First-principles data

Zr$_{5}$Sn$_{3}$Si (space group No. 193), $\mathrm{In_{Sn}}$, 1 of 12 replaced
functional: HISS
density of states within about 0.4 eV of the Fermi level: 0.467 states/eV per atom

Ti5Si (space group Cmmm), Mn substituting for Ti (site 1 of 3), 1 in 30
functional: MS-PBEl
remark: doubtful: it includes the strain energy of another functional's geometry
substitution energy: 0.40 eV